MACE-MPA-0 (machine-learned potential) run on MnNi2Cu (Cmmm, orthorhombic) (remark: not the ground state) finished: polycrystalline shear modulus in the Voigt-Reuss-Hill approximation = 71.30 GPa, polycrystalline Young's modulus (Hill) = 184.8 GPa, VRH Poisson's ratio = 0.296, longitudinal acoustic velocity (polycrystalline average) = 5.472 km s⁻¹, transverse elastic wave velocity in the polycrystal = 2.947 km s⁻¹, Debye characteristic temperature from elastic data = 428.7 K